T2-MgAl2C2(0001) surface in P-3m1 | r2SCAN+rVV10 | surface energy: 1.5 J/m²